Computed values

LiO2Cl (#63), at 1 GPa | evGW0@r²SCAN | computed minimum direct band gap: 7.698 eV
Sn2PtS3Se3 (Cm), at 1 GPa | DD-RSH-CAM | computed minimum direct band gap: 1.862 eV
NaBiHf2O6 (#146) | r²SCANh | computed minimum direct band gap: 4.434 eV
Sn3ZnO4 (#38), -3% biaxial strain in the (001) plane, other dimensions held | r²SCAN0 | computed minimum direct band gap: 3.454 eV
In3Al3NP5 (#156), +1% uniaxial strain along [1-100] | HSE06 | computed minimum direct band gap: 0.280 eV | E_strain: 0.855 meV atom⁻¹ | uniaxial tensile stress (negative in compression): 1.243 GPa
Sr2CN2I2 (C2/m) | HSE06 | computed minimum direct band gap: 5.124 eV
K2CaCdSb2 (#115), +1.2% uniaxial strain along [100] | DD-r²SCANH | computed minimum direct band gap: 1.626 eV
NaCuF6 (#166), at 1.5 GPa | PBEsol | computed minimum direct band gap: 0.285 eV
B3NP2 (#44) | mBJ | computed minimum direct band gap: 1.993 eV
Rb3Ag3Sb2 (R-3m), on the lattice of Cs3Ag3Sb2 | HSE06 | computed minimum direct band gap: 1.824 eV
zinc-blende ZnO, -0.8% uniaxial strain along [110] | HSE06 | computed minimum direct band gap: 2.366 eV | E_strain: 0.308 meV atom⁻¹ | uniaxial tensile stress (negative in compression): -1.031 GPa [measured: unstrained ZnO (zinc blende, F-43m): band gap 3.27 eV]
In2BiSbS6 (#31), -0.75% biaxial strain in the (100) plane | evGW@r²SCAN | computed minimum direct band gap: 2.632 eV
Zn3STe2 (#21) | r2SCAN | computed minimum direct band gap: 0.898 eV
MgCdGe2P4 (#82) | HSE06 | computed minimum direct band gap: 2.180 eV
In4Al3P6Sb (#8) | HSE06 | computed minimum direct band gap: 1.796 eV
SrBr2 (P42/mnm) | HSE06 | computed minimum direct band gap: 5.608 eV